Computed values

orthorhombic ordered BaSe₀.₂₅Te₀.₇₅ in Pmmm, #47, at 3 GPa / HSE06 / computed direct band gap 2.205 eV
trigonal Ba₃Sc₂ZrO₉ in P-3m1, #164, +1.5% biaxial strain in the (11-20) plane / rMS-RPBEl / density of states N(E) averaged over approximately E_F ± 0.4 eV 0.798 states/eV per atom
TaMo6 in R-3m / PET-OMat-S (machine-learned potential) / compression modulus 242 GPa
cubic Hf₃TaC in Pm-3m, #221 / SevenNet-l3i5 (machine-learned potential) / E_form -0.2 eV per atom